First-principles data

ZnMgO2 (P-4m2, tetragonal), neutral missing Zn atom (v_Zn), 32-atom supercell, elemental reference states by DFT-PBE (remark: doubtful: it includes the strain energy of another functional's geometry) => energy of formation 5.95 eV
WGeSi (I4mm), neutral Ge-on-W antisite, 27-atom cell, from the pure elements by DFT-PBEsol => energy of formation 3.95 eV
Cu2Ni (I4/mmm, tetragonal), neutral missing Ni atom (v_Ni), 27-atom supercell, Cu-rich conditions by SevenNet-l3i5 (machine-learned potential) => energy of formation 1.08 eV
SnSi6Ge7 (Cm, monoclinic), neutral missing Ge atom (v_Ge) (site 7 of 7), 42-atom supercell, elemental reference states by PET-OMat-S (machine-learned potential) => energy of formation 2.78 eV
AlGa3N4 (Cm, monoclinic), neutral missing Ga atom (v_Ga) (site 2 of 3), 32-atom supercell, elemental reference states by DFT-PBEsol => energy of formation 7.44 eV
SnGeSSe3 (P3m1, trigonal), neutral native Ge interstitial (Ge_i), 24-atom supercell, elemental reference states by PET-MAD-S 1.6+D3(BJ) (machine-learned potential) => energy of formation 0.24 eV
Ga2In2S3Se (P3m1, trigonal), neutral missing Ga atom (v_Ga) (site 1 of 2), (0001) biaxial strain ε = +1.5%, 32-atom cell, relative to the pure elements by vdW-DF-cx (remark: doubtful: it includes the strain energy of another functional's geometry) => energy of formation 2.83 eV
WTaSi4 (C2/m, monoclinic), neutral missing Si atom (v_Si) (next to 5 Si, 2 Ta and 3 W), 36-atom supercell, elemental reference states by DFT-PBEsol (remark: doubtful: it includes the strain energy of another functional's geometry) => energy of formation 3.21 eV
Ag2Al5 (R-3m), neutral N interstitial, 28-atom cell, Ag-rich by MACE-MPA-0 (machine-learned potential) => energy of formation -1.05 eV
GaRu3 (P6_3/mmc, hexagonal), neutral missing Ga atom (v_Ga), 24-atom supercell, Ga-rich conditions by PET-MAD-S 1.6 (machine-learned potential) => energy of formation 2.69 eV
AlIn3O6 (R3, rhombohedral), neutral missing In atom (v_In) (site 3 of 3), 40-atom supercell, elemental reference states by DFT-PBE => energy of formation 7.85 eV
AlInPSb (P3m1, trigonal), neutral missing P atom (v_P), 36-atom supercell, elemental reference states by DFT-PBEsol => energy of formation 2.33 eV
Ti3HfO8 (Immm, orthorhombic), neutral Hf-on-Ti antisite defect (Hf_Ti) (site 2 of 2), 36-atom supercell, elemental reference states by PET-OMat-S (machine-learned potential) => energy of formation -1.33 eV
In4Ca4SbAs3 (R3m, rhombohedral), neutral missing Ca atom (v_Ca) (site 2 of 2), 24-atom supercell, elemental reference states by DFT-PBEsol => energy of formation 2.84 eV
NbTaC (P2/m, monoclinic), neutral missing C atom (v_C) (next to 4 Nb and 2 Ta), 24-atom supercell, elemental reference states by SevenNet-0 (machine-learned potential) => energy of formation 1.70 eV
TiVRuC (P-3m1), neutral Ti vacancy, 32-atom cell, from the pure elements by PET-MAD-S 1.6 (machine-learned potential) => energy of formation 5.15 eV
Zn5Mg3S8 (Pm, monoclinic), neutral missing S atom (v_S) (site 6 of 8), 32-atom supercell, elemental reference states by DFT-r2SCAN => energy of formation 4.30 eV
AlGa5P6 (P1, triclinic), neutral P-on-Ga antisite defect (P_Ga) (site 5 of 5), 24-atom supercell, elemental reference states by DFT-PBE => energy of formation 2.59 eV
Sn2GeSiO8 (Pm, monoclinic), neutral Sn-on-Ge antisite defect (Sn_Ge), 48-atom supercell, elemental reference states by SevenNet-0 (machine-learned potential) => energy of formation 0.06 eV
L10 FeNi (P4/mmm, tetragonal), neutral missing Ni atom (v_Ni), 32-atom supercell, Ni-rich conditions by DFT-r2SCAN (remark: doubtful: it includes the strain energy of another functional's geometry) => energy of formation 2.01 eV
Ti2BaSb2S (P4/mmm, tetragonal), neutral missing Ti atom (v_Ti), 24-atom supercell, elemental reference states by PET-OMat-S (machine-learned potential) => energy of formation 0.50 eV
Cd3SeTe2 (Pm, monoclinic), neutral missing Cd atom (v_Cd) (site 6 of 6), 24-atom supercell, elemental reference states by DFT-PBEsol => energy of formation 2.64 eV
MoNbSe3Te (P3m1, trigonal), neutral missing Se atom (v_Se) (site 2 of 3), 24-atom supercell, elemental reference states by DFT (LDA) (remark: doubtful: it includes the strain energy of another functional's geometry) => energy of formation 2.59 eV
GeBiSb3Te7 (P3m1, trigonal), neutral missing Sb atom (v_Sb) (site 3 of 3), 36-atom supercell, elemental reference states by MACE-MPA-0 (machine-learned potential) (remark: doubtful: it includes the strain energy of another functional's geometry) => energy of formation 0.70 eV